## methylated amorphous SiO2 (a model of SiOCH), with 2.8 Si-CH3 and 1.4 OH per nm², reaction Ru(tmm)(CO)3 → Ru(tmm)(CO)2* + CO (Ru(tmm)(CO)3 = tricarbonyl(trimethylenemethane)ruthenium) at a full inhibitor layer of butylphosphonic acid (bound by BuPO3H2 + OH* → PC4H10O3* + H2O; 0.7 per nm²), 1.45 nm² cell, gas at 10 Pa
transition-state theory on optB88-vdW//r2SCAN+rVV10 results
remark: not checked against measurements; one patch of a glass that a learned potential made; the slab may have a lower form; with estimated vibrations
Arrhenius activation energy E_a with the adsorbed state as initial state, T = 250 °C: 1.76 eV
log10 of the forward rate constant from the adsorbed state (s⁻¹) at 250 °C: -3.9
decadic logarithm of the reverse reaction rate constant, k in s⁻¹, at 250 °C: 12.1
Arrhenius activation energy for product desorption into the gas phase at 250 °C: 0.20 eV
log10 of the desorption rate constant of the gaseous product in s⁻¹ at 250 °C: 12.1
log10 of the reactive uptake coefficient at 250 °C: -15.4

## bare (110) face of tungsten, reaction Ru(tmm)(CO)3 → C7H5O3Ru* + H* (by C-H scission; Ru(tmm)(CO)3 = tricarbonyl(trimethylenemethane)ruthenium) at a full inhibitor layer of butanethiol (bound by BuSH → C4H9* + S* + ½ H2; 2.7 per nm²), 1.48 nm² cell, gas at 10 Pa
transition-state theory on optB88-vdW//r2SCAN+rVV10 results
remark: not checked against measurements; an unconfirmed saddle; the inhibitors move aside, over an unknown barrier; with estimated vibrations
Arrhenius activation energy E_a with the adsorbed state as initial state, T = 250 °C: 0.85 eV
log10 of the forward rate constant from the adsorbed state (s⁻¹) at 250 °C: 2.1
decadic logarithm of the reverse reaction rate constant, k in s⁻¹, at 250 °C: 5.6
log10 of the reactive uptake coefficient at 250 °C: -9.4